Simulation summary

gas-phase reaction BHBr2 → BBr + HBr by transition-state theory on ωB97M-V with Lindemann falloff (remark: this method missed its lab check on main-group rates) → log10 k(T, p) in s⁻¹ for T = 300 °C, p = 100 Pa, bath gas N₂ -19.0
hexagonal copper(I) phosphide by rev-vdW-DF2 → minimum Cu-Cu distance 2.598 Å, nearest Cu–P separation 2.346 Å
AuCl₄⁻ (aq), square planar, S = 0 by B3LYP-D4/C-PCM with no outer waters → internuclear distance of the Au–Cl bond 2.335 Å
CF adsorbed on bare Rh(111), coverage 1.01 per nm², intact by r2SCAN+rVV10 (remark: this method missed its lab check) → adsorption energy, negative when adsorption is favourable -5.49 eV
electron-induced loss of a singly charged fluorine cation from gas-phase TiF₄(C₂H₄) leaving neutral TiF₃(C₂H₄) and 2 free electrons by ωB97M-V//ωB97X-D3(BJ) (remark: not checked against measurements) → thermochemical threshold Eth(0 K) 22.58 eV
TaN [P-6m2], WC-type structure, in tension along [0001], other stresses relaxed by PBEsol → σ_true (tension, ε = 1%) 7.78 GPa, σ_true (tension, ε = 2.5%) 18.7 GPa, σ_true (tension, ε = 5%) 35.4 GPa, σ_true (tension, ε = 7.5%) 50.3 GPa, σ_true (tension, ε = 10%) 63.5 GPa, σ_true (tension, ε = 12.5%) 75.1 GPa
low-density amorphous InGaZnO₄ (4.75 g/cm³), O atom (bonded to 2 Ga and 1 Zn; 3.54 Å from the defect) at interstitial H (charge -1; as a hydroxyl; nearest metals Zn at 2.5 Å, In at 2.8 Å, Ga at 2.9 Å, In at 2.9 Å and Ga at 3.5 Å) by r²SCAN (remark: not checked against measurements; a learned potential made the glass; it may ionize in a larger cell; metals trap two of the electrons, and in HSE06 such forms are almost never as stable as charge +1; includes a lasting rearrangement of the glass; without the cell's charged background, about 0.2 eV higher per unit of positive charge; with the core hole its sign may differ) → O 1s binding energy shift in the initial-state approximation, relative to the O mean in the pristine film 0.35 eV, initial-state contribution to the O 1s binding energy shift, referenced to the same atom with no defect present 0.03 eV
reaction of adsorbed H₂ with adsorbed Cl to give adsorbed HCl and adsorbed H on Mo(110) pre-covered with 8.9 Cl atoms per nm², slab cell with a surface area of 1.12 nm² by harmonic transition-state theory on optB88-vdW//rev-vdW-DF2 (remark: the same calculation in rev-vdW-DF2 missed its lab check on clean surfaces' barriers; the barrier may be too high, as the path starts above the reactants' lowest state; the layer rearranges into a higher form than its reference, and a lower one may exist) → log10 of the forward rate constant in site⁻¹ s⁻¹ at 200 °C and unit coverages -0.2, log10 of the forward rate constant in site⁻¹ s⁻¹ at 300 °C and unit coverages 1.4, log10 of the forward rate constant in site⁻¹ s⁻¹ at 400 °C and unit coverages 2.5
substitutional S on the Mo site of freestanding single-layer Janus MoSSe (2H phase) by r2SCAN+rVV10 → most stable charge state for EF at midgap 0.00 e
4H-SiC (space group P6₃mc) in which Sb replaces 2.78% of the C atoms (1.3×10²¹ cm⁻³), r2SCAN cell dimensions of the dopant-free crystal, periodic neutral dopants, h site 4-fold coordinated by Si, local point group 3m, spin-orbit effects excluded by TASK on r2SCAN geometries (remark: the same calculation in HSE06 missed its lab check; another form is close in energy, and other methods may prefer it) → cc component of the optical mass tensor for undoped host bands rigidly filled to the same electron density 0.631 m0, in-plane (⊥ c) electron optical mass for the rigid-band host at equal carrier concentration 0.369 m0
monoclinic hafnia, complex formed by a native oxygen interstitial and a zirconium dopant on a hafnium site, q = -2 by r²SCAN (remark: such values missed their lab check, which had only other elements; the frozen core may make Hf's shifts 10 to 20% too large) → initial-state Hf 4f core-level binding energy shift relative to the pristine crystal for an atom 2.6 Å from the defect center -0.57 eV, initial-state Hf 4f core-level binding energy shift relative to the pristine crystal for an atom 3.1 Å from the defect center -0.48 eV
the gas-phase dissociative electron attachment e⁻ + SnH2Ph → SnHPh⁻ + H by r2SCAN-D4//ωB97X-D3(BJ) (remark: not checked against measurements) → thermochemical threshold Eth(0 K) 0.63 eV